Formula & Case & Functional & Remark & Result \\
\hline
HfO$_2$($\bar{1}$11) (monoclinic, hydroxylated, terminal OH 2.3/nm², bridging OH 2.3/nm²) & band of the antisymmetric Hf-O stretch of O bonded to three Hf (mixed with the antisymmetric Hf-O stretch of O bonded to two Hf; one mode per cell) at the reacting site after the step O-H* + O-HfCl3* → (O)2HfCl2* + HCl (earlier: HfCl4 binds at O-H and loses Cl as HCl), 1.3 nm² cell & r²SCAN+rVV10 & not checked against measurements; the product may have lower forms; less sure, as it couples to atoms that were held & IR intensity per cell with the field normal to the surface 12 km/mol \\
clean Si0.75Ge0.25(001)-2×1 & band of the antisymmetric Si-H stretch of SiH3 bonded to Si (one mode per cell) at the reacting site after the step SiH4(g) → SiH3* + H* (at the two atoms of one dimer (bare Si and bare Si)), 2.4 nm² cell & DFT (PBEsol) & not checked against measurements; the product may have lower forms; rough, from few k-points & per-cell infrared absorption intensity summed over x and y in the surface plane 93 km/mol \\
bare Cu(111) surface & band of the bend of CH bonded to two C (mixed with the bend of CH bonded to two C and Cu; the 7th highest in wavenumber of 8 such; one mode per cell) at the reacting site after the step aniline → NHPh* + H* (aniline dissociates at a bond to H), 0.9 nm² cell & DFT (PBEsol) & not checked against measurements; the product may have lower forms & IR intensity per cell with the field normal to the surface 0.2 km/mol \\
β-Si3N4(0001) with 6.0 NH2 and 6.0 NH per nm² & band of the rock of NH2 bonded to Si (mixed with the bend of NH bonded to two Si; 7 modes per cell) at the reacting site before the step N-MoF5* + NH3 → N-MoF4(NH2)* + HF (earlier: MoF6 binds at N-H and loses F as HF; one surface proton had also moved), 1.5 nm² cell & rev-vdW-DF2 & not checked against measurements; less sure, as it couples to atoms that were held & IR intensity per cell with the field normal to the surface 19 km/mol \\
amorphous SiO2 with 4.1 OH per nm² & band of the bend of CH bonded to two C and Hf (mixed with the C-C stretch of CH bonded to two C and Hf; the 3rd highest in wavenumber of 6 such; 2 modes per cell) at the reacting site after the step O-H* + O-Hf(C5H5)(NMe2)2* → (O)2Hf(C5H5)(NMe2)* + HNMe2 (earlier: HfCp(NMe2)3 binds at O-H and loses NMe2 as HNMe2), 1.5 nm² cell & DFT (PBEsol) & not checked against measurements; one small patch, and a learned potential made the glass; the product may have lower forms; rough, from few k-points & per-cell infrared absorption intensity summed over x and y in the surface plane 3.2 km/mol \\
bare Ru(0001) & band of the Mo-F stretch of F bonded to Mo and Ru (mixed with the skeletal bend at Ru bonded to F, Mo and 9 Ru; one mode per cell) at the reacting site after the step MoF6 → MoF5* + F*, 1.0 nm² cell & DFT (PBEsol) & not checked against measurements; the product may have lower forms & IR intensity per cell with the field normal to the surface 7.9 km/mol \\
Si(001)-2×1 with all other surface sites capped by H & band of the antisymmetric deformation of CH3 bonded to Ge (2 modes per cell) at the reacting site after the step SiH3CH3(g) → SiH3* + CH3* (at the two atoms of one dimer (bare Ge and bare Ge)), 2.4 nm² cell & DFT (PBEsol) & not checked against measurements; the product may have lower forms & IR intensity per cell with the field normal to the surface 0.7 km/mol \\
hydroxylated m-ZrO$_2$($\bar{1}$11) surface (coverages in nm⁻²: terminal OH 2.3, bridging OH 2.3, H$_2$O 2.3) & band of the bend of OH bonded to Zr (3 modes per cell), 1.3 nm² cell & DFT (PBEsol) & not checked against measurements & IR intensity per cell with the field normal to the surface 100 km/mol \\
hydroxyl-covered (0001) face of alpha-Al$_2$O$_3$ with 15.3 bridged OH groups/nm² & band of the C-H stretch of CH bonded to two C (the lower in wavenumber of 2 such; 2 modes per cell) at the reacting site after the step O-H* + Hf(MeCp)2Me(OMe) → O-Hf(MeCp)2(OMe)* + CH4, 1.4 nm² cell & rev-vdW-DF2 & not checked against measurements; the product may have lower forms & IR intensity per cell with the field normal to the surface 12 km/mol \\
otherwise H-passivated (110) surface of Ge & band of the antisymmetric deformation of SiH3 bonded to Si (2 modes per cell) at the reacting site after the step Si2H6(g) → Si2H5* + H* (at two bonded surface atoms (bare Ge and bare Ge)), 1.4 nm² cell & rev-vdW-DF2 & not checked against measurements; the product may have lower forms & IR intensity per cell with the field normal to the surface 48 km/mol \\
clean Si0.25Ge0.75(001)-2×1 & band of the bend of SiH bonded to two Ge and Si (2 modes per cell) at the reacting site after the step SiH2Cl2(g) → SiHCl2* + H* (at the two atoms of one dimer (bare Si and bare Si)), 2.5 nm² cell & rev-vdW-DF2 & not checked against measurements; the product may have lower forms & IR intensity per cell with the field normal to the surface 0.8 km/mol \\
(NH$_2$ + H)/AlN(10$\bar{1}$0) at full coverage (one NH$_2$ atop each surface Al, one H atop each surface N) & band of the antisymmetric deformation of CH3 bonded to Si (6 modes per cell) at the reacting site after the step N-H* + SiMe3(NMe2) → N-SiMe3* + HNMe2, 0.9 nm² cell & rev-vdW-DF2 & not checked against measurements; the product may have lower forms & IR intensity per cell with the field normal to the surface 9.9 km/mol \\
otherwise clean GaN(10-10) & band of the N-H stretch of NH bonded to three Ga (one mode per cell) at the reacting site before the step H* + H* → H2(g) (at two bonded surface atoms (Ga-H and N-H)), 1.3 nm² cell & DFT (PBEsol) & not checked against measurements & IR intensity per cell with the field normal to the surface 3.8 km/mol \\